Task: estimate the r2SCAN meta-GGA result for LaNiAuGe2 in I-4m2.
Answer: ε2 at 0.5 eV excluding the intraband (Drude) term 26, ε2 at 0.75 eV excluding the intraband (Drude) term 27, ε2 at 1 eV excluding the intraband (Drude) term 18, ε2 at 1.25 eV excluding the intraband (Drude) term 12, ε2 at 1.5 eV excluding the intraband (Drude) term 13 and ε2 at 2 eV excluding the intraband (Drude) term 15

Q: What does r2SCAN meta-GGA give for Ni2AuSn2Sb2 in R-3m?
A: The ε2 at 0.5 eV excluding the intraband (Drude) term is 71, the ε2 at 0.75 eV excluding the intraband (Drude) term is 45, the ε2 at 1 eV excluding the intraband (Drude) term is 31, the ε2 at 1.25 eV excluding the intraband (Drude) term is 28, the ε2 at 1.5 eV excluding the intraband (Drude) term is 29 and the ε2 at 2 eV excluding the intraband (Drude) term is 28.

Q: What does r2SCAN meta-GGA give for La2IrPdZn in P4/nmm?
A: The ε2 at 3 eV excluding the intraband (Drude) term is 15 and the ε2 at 5 eV excluding the intraband (Drude) term is 6.8.

Task: estimate the r2SCAN meta-GGA result for ordered Sr0.5Ca0.5Ga in Cmcm.
Answer: ε2 at 0.5 eV excluding the intraband (Drude) term 23, ε2 at 0.75 eV excluding the intraband (Drude) term 18, ε2 at 1 eV excluding the intraband (Drude) term 22, ε2 at 1.25 eV excluding the intraband (Drude) term 20, ε2 at 1.5 eV excluding the intraband (Drude) term 20 and ε2 at 2 eV excluding the intraband (Drude) term 14

Task: estimate the r2SCAN meta-GGA result for BaPdZn2 in R3m.
Answer: ε2 at 0.5 eV excluding the intraband (Drude) term 53, ε2 at 0.75 eV excluding the intraband (Drude) term 33, ε2 at 1 eV excluding the intraband (Drude) term 25, ε2 at 1.25 eV excluding the intraband (Drude) term 19, ε2 at 1.5 eV excluding the intraband (Drude) term 12 and ε2 at 2 eV excluding the intraband (Drude) term 9.1

Task: estimate the r2SCAN meta-GGA result for Hf2Rh in I4/mmm.
Answer: ε2 at 3 eV excluding the intraband (Drude) term 15 and ε2 at 5 eV excluding the intraband (Drude) term 9.8

Q: What does r2SCAN meta-GGA give for ErPdGa in Pnma?
A: The ε2 at 3 eV excluding the intraband (Drude) term is 9.0 and the ε2 at 5 eV excluding the intraband (Drude) term is 7.5.

Q: What does r2SCAN meta-GGA give for La2AgAu3Sn4 in P-4m2?
A: The ε2 at 3 eV excluding the intraband (Drude) term is 13 and the ε2 at 5 eV excluding the intraband (Drude) term is 6.9.